Simulation summary

* Ti<sub>4</sub>InN (Cmcm), neutral Vac<sub>N</sub>, N-rich regime: r2SCAN defect formation energy 4.28 eV